DFT results

Task: estimate the ωB97M-V//r2SCAN+rVV10 with a CCSD(T) cluster correction result for the etch step (*O)3Si(OH) + HF(g) + NH3(g) → (*O)2SiF(OH) + *OH + NH3(g) (HF breaking the Si-O back bond, with NH3 as the proton's relay) on amorphous SiO2 with 4.1 OH per nm² (at a site where one Si atom starts bonded to O at 1.60, O at 1.63, O at 1.64, O at 1.64 Å, 1.45 nm² cell) (remark: r2SCAN+rVV10 missed its lab check on barriers; a higher saddle may lie on the way; one patch of a glass that a learned potential made; one site of one small amorphous model; the saddle covers only a later part of the step; the saddle covers only part of the step; the surface is metastable, as it has a lower form).
Answer: energy barrier of the back reaction from the adsorbed products 0.71 eV